Calculated properties

YGe on SiGe(100) by r²SCAN with HSE06 band edges -> n-type SBH 0.621 eV, p-type SBH 0.414 eV
YSi on In2AsP(001) by r²SCAN with HSE06 band edges (remark: this method failed a lab check: a barrier's change between two contacts on one III–V crystal; this method failed a lab check: a barrier's change between two nitrides or other such compounds on Si or Ge) -> n-type SBH -0.124 eV, p-type SBH 0.874 eV